With DFT-r2SCAN, we obtain for barium cerate in Pnma, #62 a net spin moment of 0.00 μB/atom.
With DFT-r2SCAN, we obtain for Mn2Si in Cmcm, #63 a net spin moment of 1.61 μB/atom.
With DFT-r2SCAN, we obtain for CaFe3B2 in P6/mmm, #191 a net spin moment of 0.00 μB/atom.
Calculations on W4Si11N20 in P-3m1 with DFT-r2SCAN yield a net spin moment of 0.00 μB/atom.
With DFT-r2SCAN, we obtain for PbLaRhTiO6 in Pc, #7 a net spin moment of 0.00 μB/atom.
With DFT-PBEsol, we obtain for Hf9C8O2 in R-3m a net spin moment of 0.00 μB/atom.
With r2SCAN+rVV10, we obtain for CaSb2O4 in P42/mbc a net spin moment of 0.00 μB/atom.
Calculations on Hf4Ta2TlPbB8 in P3m1, #156 with DFT-r2SCAN yield a net spin moment of 0.00 μB/atom.
With r2SCAN+rVV10, we obtain for CsRbAl6O4N4 in C222, #21 a net spin moment of 0.00 μB/atom.
Calculations on LiGaNb2Se4Cl3 in R3, #146 with optB86b-vdW yield a net spin moment of 0.00 μB/atom.
Calculations on pyrochlore Pb2Ir2O7 with DFT-r2SCAN yield a net spin moment of 0.00 μB/atom.
With DFT-r2SCAN, we obtain for CaAl2Te2S2 in R-3m a net spin moment of 0.00 μB/atom.